Computed values

Compound	Symmetry	Theory	Result	experiment
BiVO3F	P21/c	r2SCAN+U	m_e* (DOS) 5.7 m₀; effective density of states for electrons at T = 300 K 3.4e+20 cm^-3; splitting between the lowest CB and the next like-spin CB 0.00 eV; exchange splitting between the conduction band minima of the two spin channels 0.71 eV; hole effective mass m_h* 17 m₀; valence-band density-of-states effective mass 14 m₀	-
thallium cerium telluride TlCeTe2	R-3m	r2SCAN+rVV10	m_e* (DOS) 21 m₀; effective density of states for electrons at T = 300 K 2.4e+21 cm^-3; splitting between the lowest CB and the next like-spin CB 0.00 eV; valence-band density-of-states effective mass 27 m₀; valence band effective density of states N_v at 300 K 3.6e+21 cm^-3; spacing between the uppermost valence band and the next one of like spin 0.05 eV	-
copper monobromide	P63/mmc	DFT-r2SCAN	m_e* (DOS) 0.22 m₀; effective density of states for electrons at T = 300 K 2.6e+18 cm^-3; energy separation between the two lowest conduction bands 2.01 eV; hole effective mass m_h* 1.2 m₀; valence-band density-of-states effective mass 4.3 m₀; valence band effective density of states N_v at 300 K 2.2e+20 cm^-3	CuBr (F-43m): hole mass = 1.4 m_e (from emission band temperature shift, exciton-electron collision emission)
indium gallium selenide InGaSe3	P61	r2SCAN+rVV10	m_e* (DOS) 0.17 m₀; effective density of states for electrons at T = 300 K 1.7e+18 cm^-3; energy separation between the two lowest conduction bands 0.31 eV; hole effective mass m_h* 2.2 m₀; valence-band density-of-states effective mass 4.4 m₀; valence band effective density of states N_v at 300 K 2.3e+20 cm^-3	-
sodium thallium neptunium telluride Na2TlNp3Te6	C2/m	r2SCAN+rVV10	m_e* (DOS) 0.97 m₀; effective density of states for electrons at T = 300 K 2.4e+19 cm^-3; splitting between the lowest CB and the next like-spin CB 0.02 eV; hole effective mass m_h* 0.56 m₀; valence-band density-of-states effective mass 0.84 m₀; valence band effective density of states N_v at 300 K 1.9e+19 cm^-3	-
PdSi3P4	I-42m	DFT-r2SCAN	m_e* (DOS) 0.60 m₀; effective density of states for electrons at T = 300 K 1.2e+19 cm^-3; energy separation between the two lowest conduction bands 0.34 eV; hole effective mass m_h* 0.52 m₀; valence-band density-of-states effective mass 3.5 m₀; valence band effective density of states N_v at 300 K 1.7e+20 cm^-3	-
francium magnesium fluoride Fr3Mg2F7	I4/mmm	DFT-r2SCAN	m_e* (DOS) 0.41 m₀; effective density of states for electrons at T = 300 K 6.7e+18 cm^-3; energy separation between the two lowest conduction bands 0.75 eV; hole effective mass m_h* 2.8 m₀; valence-band density-of-states effective mass 11 m₀; valence band effective density of states N_v at 300 K 9.5e+20 cm^-3	-
barium cerium vanadium oxide Ba4CeV3O12	Im-3m	r2SCAN+U	m_e* (DOS) 6.6 m₀; effective density of states for electrons at T = 300 K 4.3e+20 cm^-3; splitting between the lowest CB and the next like-spin CB 0.00 eV; exchange splitting between the conduction band minima of the two spin channels 0.22 eV; hole effective mass m_h* 4.0 m₀; valence-band density-of-states effective mass 5.7 m₀	-
lanthanum cobalt gallium oxide La2CoGaO6	R-3	r2SCAN+U	m_e* (DOS) 2.2 m₀; effective density of states for electrons at T = 300 K 8.1e+19 cm^-3; energy separation between the two lowest conduction bands 1.15 eV; hole effective mass m_h* 4.0 m₀; valence-band density-of-states effective mass 9.7 m₀; valence band effective density of states N_v at 300 K 7.6e+20 cm^-3	-
BaYAlTe4	P21/m	r2SCAN+rVV10	m_e* (DOS) 0.49 m₀; effective density of states for electrons at T = 300 K 8.7e+18 cm^-3; energy separation between the two lowest conduction bands 0.59 eV; hole effective mass m_h* 0.58 m₀; valence-band density-of-states effective mass 0.91 m₀; valence band effective density of states N_v at 300 K 2.2e+19 cm^-3	-
SrPH	P21/m	DFT-r2SCAN	m_e* (DOS) 0.79 m₀; effective density of states for electrons at T = 300 K 1.8e+19 cm^-3; energy separation between the two lowest conduction bands 0.00 eV; hole effective mass m_h* 0.52 m₀; valence-band density-of-states effective mass 0.74 m₀; valence band effective density of states N_v at 300 K 1.6e+19 cm^-3	-
rubidium zinc palladium oxide Rb2ZnPd2O6	C2/m	DFT-r2SCAN	m_e* (DOS) 3.4 m₀; effective density of states for electrons at T = 300 K 1.6e+20 cm^-3; energy separation between the two lowest conduction bands 0.32 eV; hole effective mass m_h* 4.6 m₀; valence-band density-of-states effective mass 13 m₀; valence band effective density of states N_v at 300 K 1.2e+21 cm^-3	-
Y5Nb2O12	C2/m	DFT-r2SCAN	m_e* (DOS) 9.6 m₀; effective density of states for electrons at T = 300 K 7.5e+20 cm^-3; splitting between the lowest CB and the next like-spin CB 0.49 eV; hole effective mass m_h* 4.3 m₀; valence-band density-of-states effective mass 10 m₀; valence band effective density of states N_v at 300 K 8.2e+20 cm^-3	-
C16H17NO4	P21	r2SCAN+rVV10	m_e* (DOS) 13 m₀; effective density of states for electrons at T = 300 K 1.2e+21 cm^-3; energy separation between the two lowest conduction bands 0.00 eV; valence-band density-of-states effective mass 19 m₀; valence band effective density of states N_v at 300 K 2.1e+21 cm^-3; E(VB) − E(VB−1) 0.00 eV	-
radium iron americium oxide RaFe2AmO5	P4/nmm	r2SCAN+U	m_e* (DOS) 0.43 m₀; effective density of states for electrons at T = 300 K 7e+18 cm^-3; splitting between the lowest CB and the next like-spin CB 0.41 eV; exchange splitting between the conduction band minima of the two spin channels 0.33 eV; hole effective mass m_h* 22 m₀; valence-band density-of-states effective mass 15 m₀	-
(H3O)2SiF6·2H2O	P21/c	r2SCAN+rVV10	m_e* (DOS) 0.55 m₀; effective density of states for electrons at T = 300 K 1e+19 cm^-3; energy separation between the two lowest conduction bands 1.43 eV; hole effective mass m_h* 6.2 m₀; valence-band density-of-states effective mass 8.4 m₀; valence band effective density of states N_v at 300 K 6.1e+20 cm^-3	-
Zn2TaMoO6	P21/m	r2SCAN+U	m_e* (DOS) 1.6 m₀; effective density of states for electrons at T = 300 K 5.1e+19 cm^-3; splitting between the lowest CB and the next like-spin CB 0.01 eV; hole effective mass m_h* 6.2 m₀; valence-band density-of-states effective mass 13 m₀; valence band effective density of states N_v at 300 K 1.2e+21 cm^-3	-
radium lutetium tantalum oxide Ra2LuTaO6	Fm-3m	DFT-r2SCAN	m_e* (DOS) 5.2 m₀; effective density of states for electrons at T = 300 K 3e+20 cm^-3; energy separation between the two lowest conduction bands 0.00 eV; hole effective mass m_h* 2.1 m₀; valence-band density-of-states effective mass 5.7 m₀; valence band effective density of states N_v at 300 K 3.4e+20 cm^-3	-
C6H10Cl2N2	C2/c	r2SCAN+rVV10	m_e* (DOS) 6.9 m₀; effective density of states for electrons at T = 300 K 4.6e+20 cm^-3; energy separation between the two lowest conduction bands 0.04 eV; hole effective mass m_h* 3.1 m₀; valence-band density-of-states effective mass 4.6 m₀; valence band effective density of states N_v at 300 K 2.5e+20 cm^-3	-
bismuth titanium sulfide BiTi4S8	C2	DFT-r2SCAN	m_e* (DOS) 3.9 m₀; effective density of states for electrons at T = 300 K 1.9e+20 cm^-3; splitting between the lowest CB and the next like-spin CB 0.04 eV; hole effective mass m_h* 1.8 m₀; valence-band density-of-states effective mass 2.0 m₀; valence band effective density of states N_v at 300 K 6.9e+19 cm^-3	-
C2H10CeCl3O3	P-1	r2SCAN+rVV10	m_e* (DOS) 21 m₀; effective density of states for electrons at T = 300 K 2.4e+21 cm^-3; splitting between the lowest CB and the next like-spin CB 0.00 eV; exchange splitting between the conduction band minima of the two spin channels 0.85 eV; valence-band density-of-states effective mass 19 m₀; valence band effective density of states N_v at 300 K 2e+21 cm^-3	-
sodium calcium silicide Na10CaSi12	I-43m	DFT-r2SCAN	m_e* (DOS) 2.2 m₀; effective density of states for electrons at T = 300 K 8.4e+19 cm^-3; energy separation between the two lowest conduction bands 0.38 eV; hole effective mass m_h* 1.8 m₀; valence-band density-of-states effective mass 4.4 m₀; valence band effective density of states N_v at 300 K 2.3e+20 cm^-3	-
K5CuTeS2	P4/mmm	r2SCAN+rVV10	m_e* (DOS) 0.42 m₀; effective density of states for electrons at T = 300 K 6.9e+18 cm^-3; energy separation between the two lowest conduction bands 1.05 eV; hole effective mass m_h* 3.5 m₀; valence-band density-of-states effective mass 5.3 m₀; valence band effective density of states N_v at 300 K 3.1e+20 cm^-3	-
ZnSnSbAs	R3m	r2SCAN+rVV10	m_e* (DOS) 0.44 m₀; effective density of states for electrons at T = 300 K 7.4e+18 cm^-3; energy separation between the two lowest conduction bands 0.82 eV; hole effective mass m_h* 0.24 m₀; valence-band density-of-states effective mass 0.70 m₀; valence band effective density of states N_v at 300 K 1.5e+19 cm^-3	-
PdGeRuO6	P42nm	DFT-r2SCAN	m_e* (DOS) 3.0 m₀; effective density of states for electrons at T = 300 K 1.3e+20 cm^-3; splitting between the lowest CB and the next like-spin CB 0.02 eV; hole effective mass m_h* 2.3 m₀; valence-band density-of-states effective mass 3.5 m₀; valence band effective density of states N_v at 300 K 1.7e+20 cm^-3	-
LiCmCl4	I41/a	DFT-r2SCAN	m_e* (DOS) 34 m₀; effective density of states for electrons at T = 300 K 4.9e+21 cm^-3; splitting between the lowest CB and the next like-spin CB 0.00 eV; exchange splitting between the conduction band minima of the two spin channels 1.23 eV; hole effective mass m_h* 3.6 m₀; valence-band density-of-states effective mass 4.7 m₀	-
nickel(II) selenite	Pnma	r2SCAN+U	m_e* (DOS) 6.0 m₀; effective density of states for electrons at T = 300 K 3.7e+20 cm^-3; splitting between the lowest CB and the next like-spin CB 0.00 eV; hole effective mass m_h* 3.3 m₀; valence-band density-of-states effective mass 5.1 m₀; valence band effective density of states N_v at 300 K 2.9e+20 cm^-3	-
rubidium silver bismuth bromide RbAgBiBr6	C2	r2SCAN+rVV10	m_e* (DOS) 11 m₀; effective density of states for electrons at T = 300 K 8.8e+20 cm^-3; splitting between the lowest CB and the next like-spin CB 2.95 eV; hole effective mass m_h* 6.6 m₀; valence-band density-of-states effective mass 4.9 m₀; valence band effective density of states N_v at 300 K 2.7e+20 cm^-3	-
Mg3(BO3)2	Pnnm	DFT-r2SCAN	m_e* (DOS) 0.46 m₀; effective density of states for electrons at T = 300 K 7.8e+18 cm^-3; energy separation between the two lowest conduction bands 0.88 eV; hole effective mass m_h* 4.7 m₀; valence-band density-of-states effective mass 8.0 m₀; valence band effective density of states N_v at 300 K 5.6e+20 cm^-3	-
mercury molybdenum chloride HgMoCl5	P-1	r2SCAN+U+rVV10	m_e* (DOS) 7.3 m₀; effective density of states for electrons at T = 300 K 4.9e+20 cm^-3; splitting between the lowest CB and the next like-spin CB 0.00 eV; exchange splitting between the conduction band minima of the two spin channels 0.04 eV; hole effective mass m_h* 2.1 m₀; valence-band density-of-states effective mass 2.6 m₀	-
Cs2(N3)Cl	P4/mbm	r2SCAN+rVV10	m_e* (DOS) 0.75 m₀; effective density of states for electrons at T = 300 K 1.6e+19 cm^-3; energy separation between the two lowest conduction bands 0.23 eV; hole effective mass m_h* 3.0 m₀; valence-band density-of-states effective mass 4.7 m₀; valence band effective density of states N_v at 300 K 2.5e+20 cm^-3	-
NaRhSi2O6	C2/c	DFT-r2SCAN	m_e* (DOS) 3.3 m₀; effective density of states for electrons at T = 300 K 1.5e+20 cm^-3; energy separation between the two lowest conduction bands 0.00 eV; hole effective mass m_h* 7.2 m₀; valence-band density-of-states effective mass 14 m₀; valence band effective density of states N_v at 300 K 1.3e+21 cm^-3	-